Computed values

r2SCAN+rVV10 gives monoclinic LuNbO4 (110) with a cubic YNiSb (110) overlayer a work of separation of 1.35 J/m², a shortest distance across of 1.93 Å and an interface dipole of 1.38 eV. r2SCAN+rVV10 predicts that cubic CdTe (110) with a cubic SnTe (110) overlayer has a work of separation of 0.58 J/m², a shortest distance across of 2.89 Å and an interface dipole of -0.18 eV.